AlGaPAs in R3m (+1% biaxial strain in the (11-20) plane) was studied in PBEsol, where its ΔE vs. the undeformed cell equals 2.116 meV per atom and its average in-plane stress (σxx + σyy)/2 (tensile > 0) equals 1.626 GPa. Within PBE+SOC, CeO in Fm-3m (-1% biaxial strain in the (111) plane) (remark: doubtful) is found to have a density of states N(E) averaged over approximately EF ± 0.2 eV of 1.554 states/eV per atom.